DFT results

formula	system	theory	remark	result
clean Si(001)-2×1	band of the As-H stretch of AsH2 bonded to Si (the higher in wavenumber of 2 such; one mode per cell) at the reacting site after the step AsH3(g) → AsH2* + H* (at neighbouring atoms of two dimers in one row (bare Si and bare Ge)), 2.4 nm² cell	DFT (PBEsol)	not checked against measurements; the product may have lower forms	infrared intensity (per cell, field normal to the surface) 2.4 km/mol
α-cristobalite SiO$_2$(101) slab bearing 4.9 single silanols (≡Si-OH) per square nanometer of surface	band of the antisymmetric N-C stretch of CH3 bonded to N (mixed with the rock of CH3 bonded to N; bend of OH bonded to Si; the lower in wavenumber of 2 such; one mode per cell) at the reacting site after the step O-H* + HfCp(NMe2)3 → O-Hf(C5H5)(NMe2)2* + HNMe2, 1.6 nm² cell	DFT (PBEsol)	not checked against measurements; the product may have lower forms; rough, from few k-points	infrared intensity (per cell, summed over both in-plane directions) 21 km/mol
(0001) surface of β-Si$_3$N$_4$ bearing 6.0 NH$_2$ and 6.0 NH per square nanometer	band of the antisymmetric Si-N stretch of NH bonded to two Si (one mode per cell) at the reacting site after the step N-H* + SiMe3Cl → N-SiMe2Cl* + CH4, 1.5 nm² cell	DFT (PBEsol)	not checked against measurements; the product may have lower forms	infrared intensity (per cell, field normal to the surface) 110 km/mol